First-principles data

Within PBEsol ΔSCF on r²SCAN+rVV10 geometries, a C atom (bonded to 2 H, N and C) of gaseous ethyldimethylamine (NEtMe2) (isolated molecule) is found to have a C 1s binding energy (referenced to the vacuum level, calibrated to one measured line) of 291.26 eV and a C 1s core-level shift with respect to C bound to 4 H atoms in gaseous CH4 of 0.42 eV.